DFT results

Compound & Symmetry & Case & Theory & Remark & Result \\
\hline
indium trifluoride (InF$_{3}$) & R$\bar{3}$c & mobile electrons & HSE06 + SOC & - & Seebeck coefficient α for a doping density of 1e+18/cm³ at 600 K -493 uV/K; Seebeck coefficient α for a doping density of 1e+19/cm³ at 600 K -298 uV/K; Seebeck coefficient α for a doping density of 1e+20/cm³ at 600 K -124 uV/K \\
bismuth aluminum oxide Bi$_{3}$AlO$_{6}$ & Cmc2$_{1}$ & mobile electrons & HSE06 + SOC & - & maximum S²σ/τ at room temperature 9.3 ×10¹⁰ W/(m K² s); maximum S²σ/τ at 600 K 15 ×10¹⁰ W/(m K² s); maximum S²σ/τ at 900 K 19 ×10¹⁰ W/(m K² s) \\
molybdenum chromium silicide MoCr$_{2}$Si$_{6}$ & C222 & mobile electrons & r2SCAN + SOC & The undoped crystal's own electrons and holes change the coefficient by 10 μV/K or more up to 10¹⁹ per cm³ at 600 K and up to 10²⁰ at 900 K, and the second set's often at heavier doping and lower temperature too. Those values, of which some even have their sign reversed, hang on the gap, and on giving electrons and holes the same relaxation time. HSE06 gives these bands a gap of 1.10 eV & Seebeck coefficient α for a doping density of 1e+18/cm³ at room temperature -550 uV/K; Seebeck coefficient α for a doping density of 1e+19/cm³ at room temperature -354 uV/K; Seebeck coefficient α for a doping density of 1e+20/cm³ at room temperature -175 uV/K; Seebeck coefficient α for a doping density of 1e+21/cm³ at room temperature -60 uV/K \\
intermetallic Mg$_{2}$Pt & I4/mcm & - & PBEsol + SOC & - & ħΩ_p 4.6 eV; rms Fermi velocity √⟨v_F²⟩ 0.70 ×10⁶ m/s; density of states at the Fermi level for both spins 0.31 per eV per atom; dimensionless electron–phonon coupling (EPC) strength λ 0.18; transport e-ph coupling strength (λ$_{tr}$) 0.18; λ$_{tr}$-weighted median phonon energy 16 meV \\
Ba(SCN)Cl·H$_{2}$O & Pnma & - & r2SCAN+rVV10 & - & mean on-site interatomic force constant (IFC) for Cl 46 N/m \\
BiCuO3 & Pnma & at 600 K & DFT-r2SCAN & - & κ$_{ph}$ 2.4 W m-1 K-1; isotope-pure lattice thermal conductivity (LTC) 2.4 W m-1 K-1; lattice thermal conductivity κ$_{L}$ for 100 nm grains 1.9 W m-1 K-1; phonon thermal diffusivity D$_{ph}$ 0.89 mm²/s; volumetric specific heat at constant volume 2.67 MJ/(m³ K); heat-capacity-weighted anharmonic linewidth-to-frequency ratio in percent 4.1 \\
YSc(BO$_{3}$)$_{2}$ & R$\bar{3}$ & mobile electrons & HSE06 + SOC & - & Seebeck coefficient α for a doping density of 1e+18/cm³ at 600 K -731 uV/K; Seebeck coefficient α for a doping density of 1e+19/cm³ at 600 K -532 uV/K; Seebeck coefficient α for a doping density of 1e+20/cm³ at 600 K -336 uV/K; Seebeck coefficient α for a doping density of 1e+21/cm³ at 600 K -151 uV/K \\
potassium beryllium oxide K$_{4}$Be$_{3}$O$_{5}$ & C2/c & p-type transport & r2SCAN + SOC & The holes are so heavy that they may hop rather than move in bands, which the calculation assumes & Seebeck coefficient α for a doping density of 1e+18/cm³ at 900 K 894 uV/K; Seebeck coefficient α for a doping density of 1e+19/cm³ at 900 K 697 uV/K; Seebeck coefficient α for a doping density of 1e+20/cm³ at 900 K 498 uV/K; Seebeck coefficient α for a doping density of 1e+21/cm³ at 900 K 302 uV/K \\